Task: estimate the r²SCAN result for Pb₄S₃Te (#221).
Answer: Hill shear modulus 29.98 GPa, Hill Young's modulus EH 75.93 GPa, Poisson's ratio (Voigt–Reuss–Hill average) 0.266, longitudinal wave speed cL in a polycrystal 3.522 km s⁻¹, transverse elastic wave velocity in the polycrystal 1.988 km s⁻¹ and Debye temperature from elastic constants 214.8 K

Task: estimate the PBEsol result for the (001) facet of HfSiTi (#63) (4.3 Å thin film).
Answer: density of states within about 0.2 eV of the Fermi energy 0.810 states/eV per atom